Calculated properties

Ni7PdCu2Ag2 (space group P1) was studied in r²SCAN, where its net spin moment equals 0.4 μB/atom.